When Sc4HfRu (P4/mmm) is calculated with PET-OMAD-S (machine-learned potential), the bulk modulus is 66 GPa.

When the In(Sn) defect in Mo2WSn2S10 (P1, No. 1) (1 in 4) is calculated with r2SCAN+rVV10, the lattice constant a is 5.699 Å, the unit-cell parameter b is 6.436 Å, the c-axis lattice parameter is 9.125 Å, the average of the 6 shortest interatomic distances from the doping site is 2.646 Å and the change in cell volume per atom is -0.178 %.

When the V(C)^0 defect in potassium silver carbonate (KAgCO3) (Pcca, No. 54) (24-atom cell) is calculated with WC, the total spin moment per cell is 2 μB and the maximum local spin moment is 1.131 μB.

When the P(Te) defect in LiNaTe (Pnma, No. 62) (1 in 8) is calculated with DFT (PBEsol), the calculated largest gap near EF is 2.144 eV and the calculated occupied-unoccupied gap is 0.000 eV.

We ran BEEF-vdW on the O(i)^0 defect in ordered Zr0.25Ti0.75Au (P4mm, No. 99) (32-atom cell) and found that its average DOS within approximately ±0.4 eV of the Fermi level is 0.594 states/eV per atom.

We ran SevenNet-l3i5 (machine-learned potential) on InAuCuIrSc4 (P2/m, No. 10) and found that its volume per atom is 19.4 Å³/atom.

We ran r2SCAN+rVV10 on LaCN2F (110) (P21/m, No. 11) (9.4 Å film) and found that its E_surf is 0.74 J/m2.

We ran PET-MAD-S 1.6 (machine-learned potential) on TaCa3N3 (Cmcm, No. 63) (remark: without LO-TO splitting) and found that its ω_max(Γ) is 748 cm^-1.

When Pt substituting for Mo in A15 Mo3Ge (Pm-3n) (1 in 24) is calculated with PET-OMat-S (machine-learned potential), the energy of substitution is 1.10 eV.

When Co substituting for Ru in L12 NbRu3 (Pm-3m) (4.17% Co) is calculated with DFT (PBEsol), the average DOS within approximately ±0.4 eV of the Fermi level is 1.093 states/eV per atom.

We ran PET-OMat-S (machine-learned potential) on A7 antimony and found that its bulk modulus is 39 GPa. Experiment gives it a bulk modulus of 38.3 GPa (298 K, isothermal).

We ran r2SCAN+SOC on Y2Sb (P4/nmm, No. 129) and found that its average DOS within approximately ±0.2 eV of the Fermi level is 0.742 states/eV per atom.

We ran r2SCAN meta-GGA on YLaN2 (P4/mmm, No. 123) and found that its volume per atom is 16.8 Å³/atom.

When the (001) surface of Rh5CuAl6 (Immm) (19.1 Å film) is calculated with r2SCAN meta-GGA, the E_surf is 1.72 J/m2.

When a neutral Ag-on-Ca antisite in CaAg2 (Imma) (24-atom cell) is calculated with r2SCAN meta-GGA, the average DOS within approximately ±0.4 eV of the Fermi level is 0.363 states/eV per atom.

We ran r2SCAN meta-GGA on Al3Au2IrZrHf2 (010) (Amm2, No. 38) (11.6 Å film) and found that its mean NN distance is 2.608 Å, its geometric slab thickness excluding atomic radii is 10.18 Å and its separation of the closest pair of atoms is 2.525 Å.